* CaLa2Al2 (Cmmm): r2SCAN density 3.79 g/cc